compound	system	theory	remark	result
hydroxylated α-quartz SiO2(10-10) with 7.6 vicinal silanols nm⁻²	etch step (*O)3SiF + Cl2(g) → (*O)2SiClF + *OCl (Cl2 breaking the Si-O back bond), 1.31 nm² cell	transition-state theory on RPBE//r²SCAN+rVV10	r2SCAN+rVV10 missed its lab check on barriers; a lower path may exist; the reference surface relaxed to a lower form	log10 of the reaction rate per free site in s⁻¹ from the gas phase at 1 Torr and 25 °C -70.2; log10 of the reaction rate per free site in s⁻¹ from the gas phase at 1 Torr and 250 °C -39.0; log10 of the reaction rate per free site in s⁻¹ from the gas phase at 1 Torr and 600 °C -22.2
otherwise H-covered diamond(001)-2×1	reaction H(g) + Cl* → HCl(g) (abstraction by a radical) at a surface C atom, a neighbouring C bears H, 1.01 nm² cell	transition-state theory on RPBE//r²SCAN+rVV10	r2SCAN+rVV10 missed its lab check on barriers	log10 of the reaction rate per free site in s⁻¹ from the gas at 1 Torr and 700 °C 5.1; log10 of the reaction rate per free site in s⁻¹ from the gas at 1 Torr and 900 °C 5.3; log10 of the reaction rate per free site in s⁻¹ from the gas at 1 Torr and 1100 °C 5.4
β-Si3N4(0001) with a mixed termination of 6.0 NH and 6.0 F per nm²	etch step (*N)2(*NH)SiF + COF2(g) → (*N)2SiF2 + *NH(COF) (COF2 breaking the Si-N back bond (to *NH)), 1.50 nm² cell	transition-state theory on RPBE//r²SCAN+rVV10	r2SCAN+rVV10 missed its lab check on barriers	log10 of the reaction rate per free site in s⁻¹ from the gas phase at 1 Torr and 25 °C -56.7; log10 of the reaction rate per free site in s⁻¹ from the gas phase at 1 Torr and 250 °C -32.5; log10 of the reaction rate per free site in s⁻¹ from the gas phase at 1 Torr and 600 °C -19.4
Si(111) terminated with one Cl per outermost Si atom	etch step F2(g) → F (on its neighbour Si) + F (on the site's own Si), with the surface's Si-Si and Si-Si (the named bond) parted, and Si-Cl formed (the first reaction of F2 near the Si-Si back bond of (*Si)2SiCl2; once the site has reacted with 1 Cl2), 1.15 nm² cell	transition-state theory on rev-vdW-DF2//r²SCAN+rVV10	r2SCAN+rVV10 missed its lab check on barriers; a structure isn't fully relaxed; an adsorbed atom starts beneath the surface; another bond may react more easily; includes the strain of a crowded layer	log10 of the reaction rate per free site (s⁻¹) from the gas at 1 Torr and 25 °C -1.8; log10 of the reaction rate per free site (s⁻¹) from the gas at 1 Torr and 250 °C 0.5; log10 of the reaction rate per free site (s⁻¹) from the gas at 1 Torr and 600 °C 1.9; log10 of the rate constant (s⁻¹) from the adsorbed state at 25 °C 5.6
H-covered AlN(0001) surface with (2×2) periodicity and N adatoms	reaction GeH4(g) + H* → GeH3* + H2(g) (exchange with a surface group; the molecule's H atom bonds to the surface group's H atom, and the rest of the molecule stays on the surface) at a surface N adatom, 1.00 nm² cell	transition-state theory on r²SCAN+rVV10	not checked against measurements	log10 of the reaction rate per free site in s⁻¹ from the gas at 1 Torr and 1100 °C -6.4; log10 of the reaction rate per free site in s⁻¹ from the gas at 1 Torr and 1350 °C -4.8; log10 of the reaction rate per free site in s⁻¹ from the gas at 1 Torr and 1600 °C -3.7
dimerized Ge(100)-(2×1) with one terminal Ge-H bond per dimer atom	etch step (*Ge)2(*GeH)Ge(OH) + HF(g) → (*Ge)2GeF(OH) + *GeH2 (HF breaking the Ge-Ge dimer bond), 1.28 nm² cell	transition-state theory on HSE06-D3(BJ)//r²SCAN+rVV10 with a ωB97M-V cluster correction	r2SCAN+rVV10 missed its lab check on barriers	log10 of the reaction rate per free site in s⁻¹ from the gas phase at 1 Torr and 25 °C -14.5; log10 of the reaction rate per free site in s⁻¹ from the gas phase at 1 Torr and 250 °C -7.1; log10 of the reaction rate per free site in s⁻¹ from the gas phase at 1 Torr and 600 °C -3.0; log10 of the rate constant in s⁻¹ for reaction from the adsorbed state at 25 °C -13.7; log10 of the rate constant in s⁻¹ for reaction from the adsorbed state at 250 °C -2.3; log10 of the rate constant in s⁻¹ for reaction from the adsorbed state at 600 °C 3.8
(100) face of β-ZrF4	ligand transfer F* + HBr → Br* + HF, which hands Br to a top Zr atom (originally bonded to 6 F), 1.54 nm² cell	transition-state theory on HSE06-D3(BJ)//r²SCAN+rVV10	r2SCAN+rVV10 missed its lab check on barriers; a barrierless path may exist; the products lie above the transition state	log10 of the reaction rate per free site (s⁻¹) from the gas at 1 Torr and 150 °C 1.4; log10 of the reaction rate per free site (s⁻¹) from the gas at 1 Torr and 250 °C 1.5; log10 of the reaction rate per free site (s⁻¹) from the gas at 1 Torr and 350 °C 1.6; log10 of the rate constant (s⁻¹) from the adsorbed state at 150 °C 5.9; log10 of the rate constant (s⁻¹) from the adsorbed state at 250 °C 7.2; log10 of the rate constant (s⁻¹) from the adsorbed state at 350 °C 8.1
Si0.5Ge0.5(100) with coadsorbed OH (on every dimer Si) and H (on every dimer Ge) in an alternating-side pattern along the row	etch step (*Ge)2(*GeH)Si(OH) + HBr(g) → (*Ge)(*GeH)SiBr(OH) + *GeH (HBr breaking the Si-Ge back bond), at the Si that starts bonded to O at 1.66, Ge at 2.39, Ge at 2.39 and Ge at 2.46 Å, whose 2.39 Å bond breaks, 1.22 nm² cell	transition-state theory on HSE06-D3(BJ)//r²SCAN+rVV10 with a ωB97M-V cluster correction	r2SCAN+rVV10 missed its lab check on barriers; one random arrangement of the alloy; this method's largest rise lies between other states	log10 of the reaction rate per free site in s⁻¹ from the gas phase at 1 Torr and 25 °C -4.5; log10 of the reaction rate per free site in s⁻¹ from the gas phase at 1 Torr and 250 °C -1.7; log10 of the reaction rate per free site in s⁻¹ from the gas phase at 1 Torr and 600 °C -0.1; log10 of the rate constant in s⁻¹ for reaction from the adsorbed state at 25 °C -1.4; log10 of the rate constant in s⁻¹ for reaction from the adsorbed state at 250 °C 4.6; log10 of the rate constant in s⁻¹ for reaction from the adsorbed state at 600 °C 7.8